First-principles data

At the mBEEF level, Pd substituting for Pt in BaMgPt2Al in I-4m2 (1 in 10) shows a density of states within about 0.4 eV of the Fermi level of 0.438 states/eV per atom.
At the HSE level, a monoclinic Ca6O5F(0 1 0) slab in C2/m, No. 12 (10.1 Å slab) shows a calculated band gap of 0.00 eV.
According to r²SCAN, Al substituting for Co in Sc2CoGa in P4/mmm (1 in 8) has a substitution energy of -0.22 eV.
At the HSE level, Ru6NiCu2Al5 in P4mm shows a formation energy of -0.39 eV per atom.